With r²SCAN+rVV10, we obtain for the reaction O-H* + AlH3(NMe3) → O-AlH2(NMe3)* + H2 (AlH3(NMe3) = trihydrido(trimethylamine)aluminium) on a-SiO$_2$ slab with 4.1 surface OH per nm² (1.45 nm² supercell) (remark: one patch of a glass that a learned potential made; the slab has a lower form) a length of the new Al-O bond in the product of 1.73 Å.